Simulation summary

With LDA, we obtain for CoIr3Ni2Si3 in P3m1 an average DOS within approximately ±0.2 eV of the Fermi level of 0.896 states/eV per atom, a spin polarization around the Fermi energy of -5.51 % and a maximum spin magnetic moment on a single atom of 0.421 μ_B. Calculations on eta-AuSn4 in Ccce, No. 68 (-3.6% (100) biaxial strain) with PBE yield an average DOS within approximately ±0.2 eV of the Fermi level of 0.423 states/eV per atom, a ΔE vs. the undeformed cell of 20.05 meV atom⁻¹ and a half-trace of the in-plane stress tensor (compression negative) of -3.467 GPa. Calculations on HfN in P63/mmc, No. 194 (NiAs-type starting geometry) with WC yield an average DOS within approximately ±0.2 eV of the Fermi level of 0.367 states/eV per atom. Calculations on PdNiSi2 in Pmn21, No. 31 (ε_[001] = +2%, uniaxial) with PBE yield an average DOS within approximately ±0.2 eV of the Fermi level of 0.262 states/eV per atom, a ΔE vs. the undeformed cell of 2.304 meV atom⁻¹ and a σ_uniaxial (tensile > 0) of 2.524 GPa. With r2SCAN, we obtain for La3Au in P63/mmc, No. 194 an average DOS within approximately ±0.2 eV of the Fermi level of 1.102 states/eV per atom. With r2SCAN+SOC, we obtain for LaIrSi3 in I4mm (-3% biaxial strain in the (001) plane) an average DOS within approximately ±0.2 eV of the Fermi level of 0.271 states/eV per atom, a ΔE vs. the undeformed cell of 25.52 meV atom⁻¹ and a half-trace of the in-plane stress tensor (compression negative) of -7.852 GPa. Calculations on Au3Sn in P-6m2, No. 187 (10 GPa) with LDA yield an average DOS within approximately ±0.2 eV of the Fermi level of 0.305 states/eV per atom and a ⟨v_F⟩ of 11.48 10⁵ m/s. Calculations on CoNiGeSi in Pmmm, No. 47 (12 GPa) with WC yield an average DOS within approximately ±0.2 eV of the Fermi level of 0.537 states/eV per atom and a ⟨v_F⟩ of 4.800 10⁵ m/s.